{"compound": "Ga7BP8", "space_group": "Pm, No. 6", "method": "r2SCAN meta-GGA", "hole eff. mass (directional harmonic avg.) [m₀]": 0.297}
{"compound": "PbTi2SiO8", "space_group": "P3m1, No. 156", "method": "DFT-LDA", "remark": "doubtful", "hole eff. mass (directional harmonic avg.) [m₀]": 1.927}
{"compound": "LiHgPO4", "space_group": "Pnma", "method": "revPBE", "hole eff. mass (directional harmonic avg.) [m₀]": 1.768}
{"compound": "B1 AgBr", "system": "(111) plane strained biaxially by +0.5%", "measured": "unstrained AgBr (Fm-3m): hole mass 1.71 m_e (single crystal, polaron mass; one of two values from band anisotropy, cyclotron resonance)", "method": "PW91", "remark": "doubtful", "hole eff. mass (directional harmonic avg.) [m₀]": 0.576}
{"compound": "MgY2O4", "space_group": "I4/mmm", "method": "DFT (PBEsol)", "remark": "doubtful", "hole eff. mass (directional harmonic avg.) [m₀]": 1.040}
{"compound": "TlAlTe2", "space_group": "I4/mcm, No. 140", "method": "DFT (PBEsol)", "hole eff. mass (directional harmonic avg.) [m₀]": 0.368, "Voigt–Reuss–Hill shear modulus [GPa]": 16.93, "E_VRH [GPa]": 42.44, "C11 [GPa]": 42.17, "C12 [GPa]": 18.78}
{"compound": "Al2CS", "space_group": "R3m, No. 160", "system": "(0001) plane strained biaxially by -3.6%", "method": "DFT (PBE)", "remark": "doubtful", "hole eff. mass (directional harmonic avg.) [m₀]": 0.516}
{"compound": "ordered In0.5Al0.5Sb", "space_group": "P3m1, No. 156", "system": "(0001) plane strained biaxially by -1%", "method": "DFT (PBEsol)", "hole eff. mass (directional harmonic avg.) [m₀]": 0.091, "strain energy per atom [meV/atom]": 2.431, "⟨σ_∥⟩ (tension positive) [GPa]": -1.064}
{"compound": "Na2WO4", "space_group": "Fd-3m, No. 227", "system": "ε_[111] = -3%, uniaxial", "method": "r2SCAN meta-GGA", "hole eff. mass (directional harmonic avg.) [m₀]": 4.366, "strain energy per atom [meV/atom]": 3.023, "uniaxial normal stress (compression negative) [GPa]": -2.389}
{"compound": "WMoS3Se", "space_group": "Cm, No. 8", "system": "(100) plane strained biaxially by -0.75%", "method": "PBE+D3(BJ)", "hole eff. mass (directional harmonic avg.) [m₀]": 0.789, "strain energy per atom [meV/atom]": 1.837, "⟨σ_∥⟩ (tension positive) [GPa]": -2.088}
{"compound": "V2Mo2O11", "space_group": "R-3m, No. 166", "method": "PBE+D3(BJ)", "remark": "doubtful", "hole eff. mass (directional harmonic avg.) [m₀]": 2.099}
{"compound": "La2Lu2N3F3", "space_group": "Pm, No. 6", "system": "(001) biaxial strain, ε_∥ = +2%, ε_⊥ = 0", "method": "DFT (PBEsol)", "hole eff. mass (directional harmonic avg.) [m₀]": 1.190, "strain energy per atom [meV/atom]": 7.890, "⟨σ_∥⟩ (tension positive) [GPa]": 4.293}
{"compound": "HfZrP2Br2", "system": "atomically thin sheet, in the unit cell of HfZrP2Cl2", "method": "DFT (PBE)", "remark": "doubtful", "hole eff. mass (directional harmonic avg.) [m₀]": 0.726}
{"compound": "PbCdSSe", "space_group": "R3m, No. 160", "system": "at 2 GPa", "method": "r2SCAN+D3(BJ)", "hole eff. mass (directional harmonic avg.) [m₀]": 0.431}
{"compound": "Sr2PbO4", "space_group": "Pbam", "method": "r2SCAN+D3(BJ)", "hole eff. mass (directional harmonic avg.) [m₀]": 2.504}
{"compound": "ordered W0.5Mo0.5Se2", "system": "atomically thin sheet", "method": "DFT (PBEsol)", "hole eff. mass (directional harmonic avg.) [m₀]": 0.534}